Simulation summary

We ran HSE06+D3(BJ) on O_i near the a-HfO₂/1L-WS₂ interface (0.3 Å into the monolayer WS2 from interface 1, bonded to 3 Hf at charge +1, bonded to 3 Hf at charge -2) (remark: one site in one model; one charge is only metastable; includes a wider rearrangement of the stack; the defect moves or rebonds away from this site; not converged with the cell's size; its depth differs with its charge; this method missed its lab check) and found that its (0/-1) charge transition level above the VBM of monolayer WS₂ is 2.45 eV, its ε(0/-1) below the CBM of monolayer WS₂ is -0.38 eV, its 0/-1 CTL referenced to the VBM of amorphous HfO₂ is 3.72 eV and its E_CBM(a-HfO₂) − ε(0/-1) is 1.83 eV.